Sr3Sc4O9 in R3 / r²SCAN, at 0 K, by one route / P_sp: 11.0 μC cm⁻²
SrCa₃Zr₄O₁₂ in R3 / r²SCAN, at 0 K, by one route / P_sp: 43.7 μC cm⁻²